- rhombohedral FeScO3 (R3m, No. 160): HSE06 calculated lowest direct bandgap 3.28 eV, crystallographic density Dx 4.40 g cm⁻³
- orthorhombic CsKPt3Se4 (Fmm2, No. 42): HSE06 calculated lowest direct bandgap 2.11 eV